rev-vdW-DF2 gives orthorhombic BiGaSe₃ (#40) a theoretical bandgap energy of 1.1 eV.
HSE06 gives Mg3ZnS4 (Pmn21) a theoretical bandgap energy of 4.3 eV.
B3LYP predicts that ScIn7Ga24O48 (Cm) has a theoretical bandgap energy of 3.6 eV.
HSE06 gives triclinic La₁₂In₂₀O₄₇Se (#1) a theoretical bandgap energy of 2.9 eV.